Calculated properties

DFT (r2SCAN) gives the Si/Si0.75Ge0.25(001) heterostructure with B replacing an interfacial Ge or Si atom (0.83×10¹⁴ per cm²) (remark: the alloy is an ordered stand-in) a segregation energy from bulk Si0.75Ge0.25 of 0.01 eV and an E(impurity at interface) − E(impurity in bulk Si) of -0.07 eV.